DFT results

Task: estimate the DFT-LDA result for Pd2ZrO6 (space group P-31m, #162).
Answer: theoretical widest band gap in the vicinity of the Fermi level 1.120 eV and theoretical E_gap (HOMO-LUMO) 1.120 eV

Task: estimate the HSE result for ZnCu2GeTe4 (space group I-4, #82) (remark: doubtful).
Answer: theoretical widest band gap in the vicinity of the Fermi level 0.668 eV and theoretical E_gap (HOMO-LUMO) 0.668 eV

Q: What does r2SCAN+SOC give for calcium at the sodium position (CaNa) (site 1 of 2) in BiMg2Na3O6 (space group C2/m, #12) (1/12 substitution)?
A: The theoretical widest band gap in the vicinity of the Fermi level is 2.841 eV and the theoretical E_gap (HOMO-LUMO) is 0.000 eV.

Q: What does RS-DDH give for the neutral chlorine vacancy (VCl) (site 1 of 2) in BiAgLi2Cl6 (space group R3, #146) (simulation box of 30 atoms)?
A: The theoretical widest band gap in the vicinity of the Fermi level is 2.498 eV, the theoretical E_gap (HOMO-LUMO) is 2.498 eV, the total spin moment per cell is 1 Bohr magnetons and the largest on-site spin moment is 0.371 Bohr magnetons.